Computed values

CsAgO2 (Pmmm) by DFT-LDA -> calculated VBM–CBM gap 0.4 eV